{"compound": "SiO2/Si(001) stack under +1.5% biaxial strain (tensile)", "system": "Si atom (bonded to 3 Si at 2.36 to 2.49 Å; 2.1 Å from the defect's centre; 8.6 Å into the Si from the interface) at a Si vacancy (charge 0; 7.6 Å into the Si from the interface) in a stack", "method": "r2SCAN ΔSCF on HSE06 geometries", "remark": "atoms' shifts narrowly missed their lab check; one small model of the interface; the frozen core made Si's shifts 12% too large in test molecules", "Si 2p binding energy shift with respect to the same atom without the defect [eV]": -0.06}